Calculated properties

r²SCAN+rVV10 gives a surface Al atom (bonded to 6 Ni and 2 Al, and to F of the adsorbate; 0.2 Å above the adsorbate-free surface's top heavy atom) beside reacted CF3 (split into CF2 (on Ni) and F (on Al)) on bare NiAl(110) (coverage 1.08 per nm²) (remark: other products may be lower) a length of the shortest aluminum–nickel bond of 2.52 angstrom, a longest Al–Ni bond of 2.68 angstrom, a length of the shortest aluminum–aluminum bond of 2.89 angstrom, a longest Al-Al bond distance of 2.95 angstrom and a r(Al_surf–F_ads) of 1.69 angstrom.